DFT results

β-chromium phosphate in Cmcm, orthorhombic, (001)-plane biaxial strain: +3%
functional: rSCAN
remark: not the ground state
largest spin moment on one atom: 2.865 μB
measured: unstrained CrPO4 (β, CrVO4 type, Cmcm): ordered moment 2.5 μB (for Cr, neutron diffraction)

B6PSb5 in P3m1, trigonal
functional: LDA
elastic constant C33: 276.6 GPa
elastic constant C44: 84.57 GPa
Poisson's ratio (Hill average): 0.185
Vickers hardness (empirical estimate): 14.08 GPa
longitudinal speed of sound in a polycrystal: 6.409 km/s
transverse speed of sound in a polycrystal: 3.982 km/s

Ba3SnO4, two-dimensional structure
functional: PBE
calculated smallest direct gap: 1.646 eV

RhPt3Al6 in P3m1
functional: PET-OMat-S (machine-learned potential)
remark: without LO-TO splitting
top optical phonon: 349 cm-1

CaPbTi2O6 in Pmm2, orthorhombic
functional: PBE
density: 5.370 g/cm³
mean distance to the nearest neighbour: 1.973 Å
lattice constant a: 3.750 Å
lattice constant b: 7.623 Å
lattice constant c: 4.748 Å
mean distance from the Ca site to its 8 nearest neighbours: 2.529 Å

Al2AsSb in P4/mmm, tetragonal, at a pressure of 1 GPa
functional: PET-OMAD-S (machine-learned potential)
remark: without LO-TO splitting
top optical phonon: 276 cm-1

cubic strontium fluoride, at a pressure of 4 GPa
functional: PBE+D4
static permittivity: 6
measured: SrF2 (Fm-3m) at ambient pressure: static permittivity 6.5 (300 K, at 500 Hz-100 GHz)

Hf2GeO6 in P-3m1, trigonal
functional: PBEsol
volume: 10 Å³/atom

KW3O9 in P6mm, hexagonal, uniaxial [0001] strain of +0.8%
functional: PBE
mean transverse strain: -0.061 %

InAlN2 in P4/mmm, tetragonal
functional: PBE
bulk modulus: 192 GPa

GeSi2C2Sn in Cm, monoclinic, uniaxial [001] strain of -1%
functional: SCAN
density of states within about 0.2 eV of the Fermi level: 0.076 states/eV per atom

FeTi2S2Se2 in C2/m, at 5 GPa
functional: PBEsol
density of states within about 0.2 eV of the Fermi level: 0.506 states/eV per atom

HfZrNbN3 in P-3m1, trigonal, P-3m1 ordered phase, 33% dissimilar pairs
functional: optB86b-vdW
remark: doubtful: it includes the strain energy of another functional's geometry
energy relative to the P3m1 order: -5.332 meV/atom

NaPb in P4/mmm, tetragonal
functional: PBEsol
remark: without LO-TO splitting
top optical phonon: 160 cm-1

In2Cu in Fm-3m
functional: PBEsol
volume: 20 Å³/atom

BaSrLaRuO6 in R3, rhombohedral, (0001)-plane biaxial strain: -3%
functional: AM05
net moment: 0.3 μB/atom